DFT results

Task: estimate the RPBE//r2SCAN+rVV10 result for the reaction OctSH → C8H17S* + H* (by S-H scission; OctSH = 1-octanethiol) on bare Cu(111) (1.48 nm² cell) (remark: not checked against measurements).
Answer: E(adsorbed products) − E(separated reactants), with the surface annealed 0.14 eV